Simulation summary

DFT-HSE06 gives VSn3S5Se3 [Pm] an average DOS within approximately ±0.4 eV of the Fermi level of 0.062 states/eV per atom, a spin polarisation in the vicinity of the Fermi level of 31.26 % and a highest spin magnetic moment among all atomic sites of 1.192 μB.